Formula	System	Functional	Remark	Shortest bond from adsorbate C to surface Ir [angstrom]
CpH adsorbed on Ir(111), with a quarter layer of O in fcc hollows (2×2)	coverage 0.98 per nm², intact	rev-vdW-DF2	a bond of the surface opens	2.14